First-principles data

ErMoC2 [Pnma] / r²SCAN / average interband ε₂ between 800 and 2500 nm 25
C13H12O4 [P21] / r2SCAN+rVV10 shifted to the HSE06 gap / long-wavelength refractive index 1.72 / optical dielectric constant 2.97 / real part of the complex refractive index at 589 nm 1.76 / long-wavelength refractive-index anisotropy 0.193 / birefringence (λ = 589 nm) 0.216 / Abbe's number 29
Li2CdNiF6 [R3] / r2SCAN+U / Cd 4d orbital occupancy per atom 9.9 / DOS-weighted average of E − E_VBM over occupied Cd 4d states -5.50 eV / Ni 3d orbital occupancy per atom 8.1 / DOS-weighted average of E − E_VBM over occupied Ni 3d states -1.40 eV / F 2p orbital occupancy per atom 5.8 / DOS-weighted average of E − E_VBM over occupied F 2p states -2.62 eV
C7H6AgF3N4O3S [P21] / r2SCAN+rVV10 / F 2p orbital occupancy per atom 5.1 / DOS-weighted average of E − E_VBM over occupied F 2p states -6.97 eV